formula; space group; system; functional; remark; result
Ta2WMoSe8; No. 187; uniaxial [11-20] strain of +1.6%; DFT (LDA); -; average DOS within approximately ±0.4 eV of the Fermi level 0.360 states/eV per atom
Mo3IrPtAl3; P3; P3 order with 58% unlike pairs; DFT-PBEsol; -; "average DOS within approximately ±0.4 eV of the Fermi level 0.776 states/eV per atom; max. Γ phonon freq. (computed cell) 477.5 cm⁻¹; energy per atom referenced to the R3 atomic arrangement -7.009 meV per atom"
HfNb2TiO8; No. 10; -; DFT (LDA); -; "average DOS within approximately ±0.4 eV of the Fermi level 0.523 states/eV per atom; DOS spin polarization near EF 19.69 %; highest spin magnetic moment among all atomic sites 0.463 μB"
Nb2MoWS6Se2; No. 1; -3% isotropic strain within the (001) plane; HSE06+D3(BJ); doubtful: the cells may differ in a second way, such as a distortion that only some of them made, so their differences needn't come from the stated change; average DOS within approximately ±0.4 eV of the Fermi level 0.308 states/eV per atom
MnZn7; No. 166; -; DFT (r2SCAN); -; "average DOS within approximately ±0.4 eV of the Fermi level 0.313 states/eV per atom; highest spin magnetic moment among all atomic sites 3.281 μB"
Nb2WSi3C6; No. 156; -; SCAN; -; average DOS within approximately ±0.4 eV of the Fermi level 0.362 states/eV per atom
NbW3S3Se5; P3m1; +2% biaxial strain in the (0001) plane; DFT (LDA); -; average DOS within approximately ±0.4 eV of the Fermi level 0.247 states/eV per atom
Sc4SiGe3; No. 8; atomic ordering with Cm symmetry; DFT-PBEsol; -; average DOS within approximately ±0.4 eV of the Fermi level 0.515 states/eV per atom
HfMn2Ni9; No. 123; uniaxial [100] strain of -0.75%; DFT-PBEsol; -; "average DOS within approximately ±0.4 eV of the Fermi level 0.951 states/eV per atom; DOS spin polarization near EF 16.80 %; highest spin magnetic moment among all atomic sites 3.156 μB; elastic strain energy 0.385 meV per atom; axial stress under uniaxial loading (tensile positive) -1.319 GPa"
Ta5S8; C2/m; at 1.5 GPa; rev-vdW-DF2; -; average DOS within approximately ±0.4 eV of the Fermi level 0.352 states/eV per atom
ZrSn3S6Te2; No. 156; -; DFT (LDA); -; average DOS within approximately ±0.4 eV of the Fermi level 0.232 states/eV per atom
La2NiP; Pnma; -; HSE12; -; average DOS within approximately ±0.4 eV of the Fermi level 0.481 states/eV per atom